Simulation summary

Calculations on a neutral tungsten-site vacancy in 2H-tungsten diselenide with r²SCAN+rVV10 with the RPA's correction yield a RPA-corrected E_f(V_W) of 5.90 eV.